Q: What does r²SCAN-D4//ωB97X-D3(BJ) give for gas-phase dissociative electron capture by [AlF3(py)] producing F⁻ and neutral [AlF2(py)] (py: pyridine) (remark: not checked against measurements)?
A: The thermochemical onset at 0 K is 3.69 eV.

Q: What does transition-state theory on PBE0-D3(BJ) give for the gas-phase reaction PBr3 + H2O → PBr2(OH) + HBr (remark: not checked against measurements; the barrier from the reactants' complex may be much higher)?
A: The log10 k_eff (s⁻¹) per molecule at 100 Pa co-reactant pressure and 200 °C is -16.0, the log10 k_eff (s⁻¹) per molecule at 100 Pa co-reactant pressure and 300 °C is -12.7 and the log10 k_eff (s⁻¹) per molecule at 100 Pa co-reactant pressure and 400 °C is -10.4.